First-principles data

| formula | case | theory | remark | result |
|---|---|---|---|---|
| amorphous In-Ga-Zn oxide (In:Ga:Zn = 1:4:1) | O atom (bonded to 3 Ga; 3.45 Å from the defect) at interstitial H (charge +1; as a hydroxyl; nearest metals Ga at 2.5 Å, Ga at 2.5 Å, Ga at 2.8 Å, Ga at 2.8 Å and In at 3.0 Å) | LAK on r²SCAN geometries | such values missed their lab check; a learned potential made the glass | ¹⁷O quadrupolar coupling constant C_Q 6.06 MHz |
| amorphous In-Ga-Zn oxide (In:Ga:Zn = 1:3:6) | O atom (bonded to 1 In, 1 Ga and 1 Zn; 3.81 Å from the defect) at interstitial H (charge +1; as a hydroxyl; nearest metals Ga at 2.5 Å, Zn at 2.6 Å, In at 3.0 Å, Zn at 3.0 Å and Zn at 3.1 Å) | LAK on r²SCAN geometries | such values missed their lab check; a learned potential made the glass | ¹⁷O quadrupolar coupling constant C_Q 4.64 MHz |
| amorphous Ga₂O₃ (a-Ga₂O₃) | O atom (bonded to 3 Ga; 1.98 Å from the defect) at interstitial H (charge -1; as a hydroxyl; nearest metals Ga at 2.3 Å, Ga at 2.5 Å, Ga at 2.7 Å, Ga at 2.8 Å and Ga at 3.0 Å) | HSE06 on r²SCAN geometries | such values missed their lab check; a learned potential made the glass; metals trap two of the electrons; includes a lasting rearrangement of the glass | ¹⁷O quadrupolar coupling constant C_Q 3.93 MHz |
| amorphous In2O3 | O atom (bonded to 4 In; 2.78 Å from the defect) at an O vacancy with one H 2.6 Å away (charge -1; as H on metal; the missing O was bonded to 4 In; the metals nearest to the vacant site are In at 1.8 Å, In at 2.1 Å, In at 2.3 Å, In at 3.0 Å and In at 3.9 Å) | LAK on r²SCAN geometries | such values missed their lab check; a learned potential made the glass; it may ionize in a larger cell; metals trap two of the electrons, and in HSE06 such forms are almost never as stable as charge +1 | ¹⁷O quadrupolar coupling constant C_Q 2.97 MHz |
| amorphous In-Ga-Zn oxide (In:Ga:Zn = 1:2:1) | O atom (bonded to 1 In, 2 Ga and 1 Zn; 3.19 Å from the defect) at an O vacancy with one H 3.9 Å away (charge -1; as H on metal; the missing O was bonded to 1 In, 2 Ga and 1 Zn; the metals nearest to the vacant site are Ga at 1.8 Å, In at 2.0 Å, In at 2.2 Å, Zn at 2.5 Å and In at 3.2 Å) | r2SCAN | such values missed their lab check; a learned potential made the glass; the structure isn't a minimum in HSE06; metals trap two of the electrons, and in HSE06 such forms are almost never as stable as charge +1 | ¹⁷O quadrupolar coupling constant C_Q 2.09 MHz; quadrupole asymmetry parameter η 0.45 |
| amorphous indium-gallium oxide (3:1 In:Ga) | O atom (bonded to 3 In and 1 Ga; 2.91 Å from the defect) at an O vacancy holding one H (charge +1; as H on metal; the missing O was bonded to 2 In and 2 Ga; nearest metals Ga at 1.9 Å, In at 2.3 Å, Ga at 2.4 Å, In at 2.5 Å and Ga at 3.4 Å) | r2SCAN | such values missed their lab check; a learned potential made the glass; the structure isn't a minimum in HSE06; includes a lasting rearrangement of the glass; the sign means little, as η is near 1 | ¹⁷O quadrupolar coupling constant C_Q -2.90 MHz; quadrupole asymmetry parameter η 0.93 |
| amorphous In-Ga-Zn oxide (In:Ga:Zn = 1:1:2) | O atom (bonded to 2 In and 2 Zn; 3.38 Å from the defect) at an O vacancy (charge 0; the missing O was bonded to 2 In and 2 Zn; nearest metals Zn at 1.6 Å, In at 1.9 Å, In at 2.4 Å, Zn at 2.6 Å and Ga at 3.3 Å) | HSE06 on r²SCAN geometries | such values missed their lab check; a learned potential made the glass; the sign means little, as η is near 1 | ¹⁷O quadrupolar coupling constant C_Q 1.78 MHz |
| amorphous indium-zinc oxide (1:3 In:Zn) | O atom (bonded to 1 In and 3 Zn at 1.91 to 2.22 Å), quenched sample no. 6, free of defects | r2SCAN | such values missed their lab check; a learned potential made the glass | ¹⁷O quadrupolar coupling constant C_Q -2.59 MHz; quadrupole asymmetry parameter η 0.73 |